Crystal	Symmetry	System	Method	Remark	Result	expt.
calcite-type MgCO3	-	-	LDA	doubtful: it includes the strain energy of another functional's geometry	E_form -2.34 eV per atom	formation enthalpy = -1095.8 kJ/mol (magnesite, 298.15 K)
tetragonal ordered Hf0.25Zr0.75O2	No. 115	+3.6% [001] uniaxial strain	PBE	-	average transverse strain -0.319 %	-
cubic TiPtSi	No. 216	with the lattice vectors of TiNiSi	GW (G₀W₀@PBE)	-	computed minimum direct band gap 2.692 eV	-
PbSnSe3	-	sheet, -1.2% uniaxial strain in its plane, at right angles to a shortest lattice vector	rev-vdW-DF2	doubtful	work function φ 5.97 eV	-
tetragonal PtPbSeTe	No. 123	-	r2SCAN	-	computed Eg 0.00 eV	-
rhombohedral KPd2O3	No. 166	-	RPBE	doubtful	conduction-band effective mass 3.13 m₀	-
monoclinic PtPd2NiSi4	No. 6	-	PBE	-	DOS within ~0.2 eV of EF 0.301 states/eV per atom	-
hexagonal Ni2Cu3Ag3	No. 187	-	PET-OMat-S (machine-learned potential)	-	lowest zone-centre optic mode frequency (negative when imaginary) -54.32 cm^-1	-
cubic Sr2PbNbO6	No. 225	-	PBEsol	-	mean atomic volume 14.9 Å³/atom	-
Pb2SeTe	P3m1	-	AM05	without LO-TO splitting	highest Γ-point phonon frequency 120 cm^-1	-
triclinic Mg2Cd2ZnHgTe6	No. 1	-	PET-OMAD-S (machine-learned potential)	-	S-wave velocity of the polycrystalline material 1.545 km s⁻¹; elastic-constant Debye temperature TD 161.4 K	-
rhombohedral LiBiS3	No. 167	-	SevenNet-l3i5 (machine-learned potential)	doubtful: it relaxed to a cell whose proportions differ from the given one's by over 8%	lowest zone-centre optic mode frequency (negative when imaginary) -108.2 cm^-1	-
RuFe2Co	P4/mmm	-	PBE	-	DOS within ~0.2 eV of EF 1.202 states/eV per atom; ⟨vF⟩ 2.395 10⁵ m/s; spin polarization near the Fermi level -2.40 %; highest spin magnetic moment among all atomic sites 2.802 μB	-
CaFe2S4	I41/amd	at 3 GPa	revPBE	doubtful: the average over energy may be far from the value at the Fermi level itself, and can even change the other way	DOS within ~0.4 eV of EF 0.588 states/eV per atom	-
trigonal W3ReS5Se3	No. 156	-	PET-OMat-S (machine-learned potential)	doubtful: it includes the strain energy of another functional's geometry	E_form -0.55 eV per atom	-
Ag2Hg	P6/mmm	-	PBE	-	c33 140.8 GPa; c44 2.52 GPa; Poisson's ratio νH in the Hill approximation 0.433	-